Computed values

At the HSE06 ΔSCF on r2SCAN+rVV10 geometries level, an O atom (bonded to Ru, and to Si of the surface; one of 2 alike) of intact adsorbed RuO4 on H-terminated Si(110) (one H per top-layer Si atom) (at a coverage of 0.80/nm²) (remark: its lab check passed, but had no case like this; at best metastable, as a reacted form is lower; a bond of the surface opens; less sure, as electrons probably drifted into a level that the hole pulls down) shows an O 1s core-level binding energy (CLBE, from the surface's pre-adsorption vacuum level, aligned to one measured peak) of 535.82 eV.